formula & system & theory & remark & result \\
\hline
Cr3Si-type AlMo₃ & single-crystalline, specularity parameter p = 0, average over crystal orientations & r²SCAN + SOC + a Boltzmann size-effect model & not checked against measurements; its bulk resistivity comes from a calculation that missed its lab check & square-wire resistivity at 295 K (5 nm wide) 49.6 μΩ cm; square-wire resistivity at 295 K (10 nm wide) 35.1 μΩ cm; square-wire resistivity at 295 K (20 nm wide) 28.0 μΩ cm; square-wire resistivity at 295 K (50 nm wide) 24.0 μΩ cm \\
O vacancy (V_O) in an MIM stack of amorphous HfO₂ with TiN(111) electrodes, 5.2 more O atoms/nm² & in amorphous HfO₂, 9.4 Å from the outermost electrode layer at interface 1, site with 4 Hf nearest neighbours, areal density 8.6×10¹³ cm⁻² & LAK & one site in one model; unstable Bader basins & number of Bader electrons that the electrode gains from the defect 0.06 \\
interstitial F in a stack of orthorhombic Hf0.5Zr0.5O2 between TiN(111) electrodes with 5.6 more O per nm² & 1.6 Å inside the electrode from interface 1, 6.3×10¹³ per cm² & HSE06 hybrid DFT & one site in one model; the defect moves or rebonds away from this site; run without spin; not checked against measurements & formation energy at the electrode's Fermi level (against F2 molecules) -1.49 eV \\
low-density amorphous structure of InGaZnO₄ at 4.75 grams per cubic centimetre & Zn atom (bonded to 4 O at 1.89 to 2.07 Å), sample 4, generated by quenching, no defect introduced & r2SCAN meta-GGA & such values missed their lab check; a learned potential made the glass & quadrupole coupling C_Q of ⁶⁷Zn -20.5 MHz; field-gradient asymmetry η 0.62 \\
clean (0001) surface of Co & reaction Cl* + SiMe3* → SiMe3Cl (ligand's removal by a reducing agent's fragment; following SiMe3Cl → SiMe3* + Cl*; the grafted Si is bonded to three Co of the surface), slab model with a 0.84 nm² lateral cell & rev-vdW-DF2//r²SCAN+rVV10 & not checked against measurements & activation barrier 1.44 eV; reverse barrier (from the adsorbed products) 0.63 eV; overall barrier (largest rise from any state to a later one, desorption included) 1.44 eV \\
CCHC on the (0001) surface of ruthenium precovered with 3.9 oxygen atoms per nm² & slab area 1.02 × 10⁻¹⁴ cm² per cell & rev-vdW-DF2 & - & shortest bond from adsorbate C to surface Ru 2.00 Å; C-C bond length within the adsorbate 1.45 Å; C-H bond length within the adsorbate 1.09 Å \\
amorphous indium gallium zinc oxide with an atomic ratio of In:Ga:Zn = 1:3:2 & Ga atom (neighbours O at 1.81, 1.85 and 1.85 Å; nearest metal In at 2.83 Å; 2.79 Å from the defect) with the most spin in its sphere at an O vacancy holding one H (charge 0; as H on metal; the missing O was bonded to 2 Ga and 1 Zn; nearest metals Ga at 1.7 Å, Zn at 2.0 Å, Ga at 2.8 Å, Ga at 3.3 Å and Ga at 3.3 Å) & r2SCAN meta-GGA & a learned potential made the glass; it may ionize in a larger cell; this form is never the stable one in HSE06 & net s spin on the atom (in its PAW sphere) 0.095 electrons; net p spin on the atom (in its PAW sphere) 0.091 electrons; net d spin on the atom (in its PAW sphere) 0.008 electrons \\
loss of Cl⁺ from gas-phase SnClBr₃⁺ leaving neutral SnBr₃ & - & ωB97M-V//ωB97X-D3(BJ) & not checked against measurements & dissociation energy at 0 K 6.09 eV \\